{"formula": "Zr6CuBi2", "sg": "P-62m, hexagonal", "xc": "r²SCAN", "occupation n_4d per Zr atom": 3.1, "occupied Zr 4d band centre relative to EF [eV]": -1.50, "occupation n_3d per Cu atom": 9.5, "occupied Cu 3d band centre relative to EF [eV]": -3.65, "occupation n_6s per Bi atom": 1.6, "occupied Bi 6s band centre relative to EF [eV]": -11.71}
{"formula": "Tl2MnZr2Se6", "sg": "C2/m, monoclinic", "xc": "r2SCAN+rVV10", "occupation n_6s per Tl atom": 1.9, "occupied Tl 6s band center relative to the valence band maximum [eV]": -4.86, "occupation n_6p per Tl atom": 0.9, "occupation n_3d per Mn atom": 5.3, "occupied Mn 3d band center relative to the valence band maximum [eV]": -2.98, "occupation n_4d per Zr atom": 2.6}
{"formula": "CaPaCl6", "sg": "C2/m, monoclinic", "xc": "r2SCAN+rVV10", "occupation n_6d per Pa atom": 2.1, "occupation n_5f per Pa atom": 1.8, "occupied Pa 5f band center relative to the valence band maximum [eV]": -1.59, "occupation n_3p per Cl atom": 5.4, "occupied Cl 3p band center relative to the valence band maximum [eV]": -4.04}
{"formula": "BaScPt2Zn", "sg": "I-4m2", "xc": "r²SCAN", "occupation n_5p per Ba atom": 6.0, "occupied Ba 5p band centre relative to EF [eV]": -13.58, "occupation n_3d per Sc atom": 1.9, "occupied Sc 3d band centre relative to EF [eV]": -2.72, "occupation n_5d per Pt atom": 9.2, "occupied Pt 5d band centre relative to EF [eV]": -3.46}